{"formula": "Hf2TiO6", "sg": "P-3m1, #164", "case": "P = 15 GPa", "xc": "DFT (PBEsol)", "lattice constant a [Å]": 3.469, "lattice constant c [Å]": 8.346, "density [g/cm³]": 9.562, "mean distance to the nearest neighbour [Å]": 2.072, "shortest distance from Ti to its first shell of neighbours [Å]": 1.987, "longest distance from Ti to its first shell of neighbours [Å]": 2.088}
{"formula": "SnSb2Te4", "sg": "I-4m2, #119", "expt.": "SnSb2Te4 (R-3m): formation enthalpy -140.4 kJ/mol (298 K, EMF)", "xc": "PET-OMat-S (machine-learned potential)", "formation energy [eV per atom]": -0.09}